Calculated properties

According to r2SCAN, Cu<sub>2</sub>MgInSe<sub>4</sub> (space group #82) has an E<sub>f</sub> of -0.67 eV atom⁻¹. According to r²SCAN+rVV10, LaTeCl (space group Pnma) has an E<sub>f</sub> of -2.37 eV atom⁻¹. At the r2SCAN level, Mn<sub>2</sub>TiO<sub>6</sub> (space group #162) shows an E<sub>f</sub> of -2.42 eV atom⁻¹. According to r²SCANh, Cu<sub>16</sub>SnSi<sub>7</sub>Se<sub>16</sub>S<sub>8</sub> (space group #6) has an E<sub>f</sub> of -0.45 eV atom⁻¹. According to r²SCAN+rVV10, Sr<sub>2</sub>AgHg (space group #38) has an E<sub>f</sub> of -0.41 eV atom⁻¹. According to BEEF-vdW, La<sub>3</sub>Ni<sub>2</sub>Cu<sub>3</sub> (space group #63) has an E<sub>f</sub> of -0.30 eV atom⁻¹. At the PBEsol level, Ca<sub>5</sub>Ga<sub>2</sub>N<sub>4</sub> (space group #64) shows an E<sub>f</sub> of -0.86 eV atom⁻¹. At the r²SCAN+rVV10 level, CuUF6 (space group R-3) shows an E<sub>f</sub> of -3.16 eV atom⁻¹.